{"formula": "reaction CH2C(CH2)CH2O* + O* → CH2C(CH)CH2O* + OH* on the Ru(10-15) surface", "xc": "optB88-vdW//rev-vdW-DF2", "remark": "not checked against measurements", "reaction energy E_rxn, non-interacting separate adsorbates [eV]": 0.43}
{"formula": "bare Mo(110)", "case": "reaction Mo(CO)6 → Mo(CO)5* + CO* at a full inhibitor layer of 2,2,6,6-tetramethyl-3,5-heptanedione (enol) (bound by Hthd → C11H19O2* + ½ H2; 1.3 per nm²), 1.54 nm² cell", "xc": "r²SCAN+rVV10", "remark": "not checked against measurements", "adsorbed-product state energy with respect to the isolated reactants [eV]": -4.76}